Computed values

Within GGA-PBEsol, a Fe3Pt(10-10) slab [P63/mmc] (11.2 Å film) is found to have an electronic density of states near the Fermi level (within about 0.2 eV) of 1.078 states/eV per atom, a spin polarization around the Fermi energy of -44.89 % and a largest local magnetic moment (spin contribution) of 2.910 μ_B.
Within GGA-PBEsol, a NiAg2Cu4(100) slab [I4mm] (5.5 Å film) is found to have an electronic density of states near the Fermi level (within about 0.2 eV) of 0.567 states/eV per atom.
A (100) film of CaCu9Cd2 (about 8 Å thick) was studied in SG4 (remark: doubtful), where its electronic density of states near the Fermi level (within about 0.2 eV) equals 0.353 states/eV per atom.
A slab cut parallel to the (11-20) plane of TiAuAl (about 11 Å thick, with In for the outermost Al) was studied in HSE06, where its electronic density of states near the Fermi level (within about 0.2 eV) equals 0.462 states/eV per atom.
Within r²SCAN, a Sr3Mg2Al4(010) slab [C2/m] (9.6 Å film) is found to have an electronic density of states near the Fermi level (within about 0.2 eV) of 0.532 states/eV per atom.
Within HISS, a Ti2NbC(010) slab [C2/m] (10.6 Å film) is found to have an electronic density of states near the Fermi level (within about 0.2 eV) of 0.576 states/eV per atom.
Within TM, a Mg5In(100) slab [Amm2] (4.8 Å film) (remark: doubtful) is found to have an electronic density of states near the Fermi level (within about 0.2 eV) of 0.663 states/eV per atom.
Within r²SCAN, an YRh2Zn2(100) slab [P4/mbm] (18.0 Å film) is found to have an electronic density of states near the Fermi level (within about 0.2 eV) of 0.365 states/eV per atom.